Simulation summary

Crystal	Symmetry	Method	Valence-band spin-splitting energy [meV]	α (VB spin splitting) [eV Å]	CB spin splitting [meV]	Spin-splitting coefficient αCB [eV Å]
CsLiCrO4	P21/c	r2SCAN + spin-orbit coupling	0.00	0.00	0.00	0.00